Calculated properties

- (100)-oriented NbFeNi2 surface (space group I4/mmm), 5.4 Å thick layer: r2SCAN meta-GGA total magnetic moment per atom 0.58 μB/atom
- Fe2Pt5Ge (space group Pbam), Al substituting for Ge, 1 in 4: BEEF-vdW density of states within about 0.4 eV of the Fermi energy 0.925 states/eV per atom, cell spin magnetic moment 0.000 μB, maximum local spin moment 3.061 μB
- (010)-oriented TiW3 surface (space group Immm), 6.6 Å thick layer: HSE06 hybrid DFT (remark: doubtful: it includes the strain energy of another functional's geometry) surface formation energy 3.41 J/m^2
- ScNiNO (space group Pmmm), neutral O_{i}, supercell of 32 atoms: DFT (PBEsol) density of states within about 0.4 eV of the Fermi energy 0.381 states/eV per atom, spin polarization around the Fermi energy 0.24 %, cell spin magnetic moment 0.161 μB, maximum local spin moment 1.137 μB
- Ge3Si (space group I-42d), neutral V_{Si}, Ge-rich environment, 64 atoms per supercell: r2SCAN meta-GGA (remark: doubtful) formation energy 2.76 eV
- (11-20)-oriented YSc2Pd4Zn surface (space group R-3m), 4.6 Å thick layer: HSE06 hybrid DFT (remark: doubtful: it includes the strain energy of another functional's geometry) surface formation energy 1.11 J/m^2
- BaNiO2 (space group Cmcm), Ir substituting for Ni, 1 in 8: HSE06 hybrid DFT lattice constant a 5.752 Å, unit-cell parameter b 9.161 Å, unit cell dimension c 4.846 Å, avg. dopant–NN distance (4 neighbors) 2.032 Å, per-atom volume change ΔV/V0 1.347 %
- TiCu3O4 (space group P2/m): HSE06 hybrid DFT calculated maximum bandgap in the neighbourhood of the Fermi energy 1.902 eV, calculated E_gap (HOMO-LUMO) 1.902 eV, maximum local spin moment 0.749 μB [measured: TiCu3O4 (phase not stated): optical gap = 2.15 eV (powder, Tauc plot with exponent 1/2, UV-Vis DRS Tauc plot)]